DFT results

Compound  System  Theory  Remark  Core-level C 1s binding energy (from the vacuum level of the adsorbate-free surface, calibrated to one measured line) [eV]
α-cristobalite SiO2(101) slab with single (Q3) silanols at a coverage of 4.9 nm⁻²  C atom (in C5H13O2Si; bonded to 2 H and 2 C) of the adsorbed product of the step O-H* + Si(nPr)(OMe)3 → O-Si(nPr)(OMe)2* + MeOH, at a coverage of 0.61/nm²  HSE06 ΔSCF on r²SCAN+rVV10 geometries  its lab check passed, but had no case like this; the product may have lower forms  290.58